| Formula | Space group | Case | Theory | Remark | Computed Eg (direct) [eV] |
|---|---|---|---|---|---|
| TaNS | C2/m | - | DD-RSH-CAM | - | 2.885 |
| Pb₅SnS₅Te | P3m1 | - | LDA | doubtful: the gap is so narrow that the bands may be crossed or inverted | 0.694 |
| K2SnSe3 | P-1 | -1% biaxial strain in the (001) plane | r²SCAN | - | 2.143 |
| ScInS₃ | R3c | in the unit cell of ScBiS₃ | r²SCAN | - | 1.794 |
| Sc4Al3N7 | R3m | - | PBEsol | - | 1.324 |
| SrHOBr | P6₃mc | - | DD-PBE0 | - | 7.251 |
| SrCaSn₂TeS₃ | Pm | - | LC-ωPBE | - | 5.580 |
| Ga₃AlP₄ | P-4m2 | -0.75% equibiaxial strain in (001) | r²SCAN | - | 1.935 |